crystal, space group, method, remark, formation energy [eV per atom]
Cr3SnGe2, "P6/mmm, hexagonal", rSCAN, doubtful: it includes the strain energy of another functional's geometry, 0.2
Sc2GaAlN4, C2/m, PET-OMat-S+D3(BJ) (machine-learned potential), -, -1.4
NbNi2Mg, "P4/mmm, tetragonal", vdW-DF-cx, -, -0.1
Rb2HfCl2Br4, "C2/m, monoclinic", LAK, doubtful: it includes the strain energy of another functional's geometry, -2.1